DFT results

compound & space group & system & method & Ir magnetic moment at the saddle point [μ_B] & saddle-point relaxation volume [Å3] & minimum Ir-Si distance at the transition state [angstrom] & minimum Ir-Ti distance at the transition state [angstrom] \\
\hline
pentatitanium trisilicide & P6₃/mcm & vacancy-mediated migration of Ir, on Ti's site, paired with a vacancy of Ti & r²SCAN & 0.04 & -3.1 & 2.47 & 2.58 \\